Calculated properties

compound	space group	case	method	closest lithium–arsenic distance, charge state 0 [Å]	Li dopant offset from the lattice site at q = 0 [Å]	closest lithium–arsenic distance, charge state -1 [Å]	Li dopant offset from the lattice site at q = -1 [Å]	closest lithium–arsenic distance, charge state -2 [Å]	Li dopant offset from the lattice site at q = -2 [Å]
ordered AlSb0.75As0.25	P-43m, No. 215	Li replacing Al, ordered alloy	HSE06 hybrid DFT	2.42	0.51	2.43	0.23	2.47	0.14